crystal	space group	theory	remark	energy of mixing from Sb4Se3Te3 and Bi4Se3Te3 in the C2/m structure [meV/atom]
Bi3 Sb1 Se3 Te3	Cm	HSEsol	doubtful: it includes the strain energy of another functional's geometry	-1.478
Bi1 Sb3 Se3 Te3	Cm	r2SCAN+D3(BJ)	-	-0.633